Computed values

We ran hybrid DFT (HSE06) on the (001) surface of Ti3Rh (space group Cmcm) (4.4 Å film) (remark: doubtful: it includes the strain energy of another functional's geometry) and found that its surface energy is 2.19 J/m².

When Ni2 Sn1 Ti1 (space group Fm-3m) is calculated with LDA (VWN), the density of states within about 0.4 eV of the Fermi level is 0.674 states/eV per atom.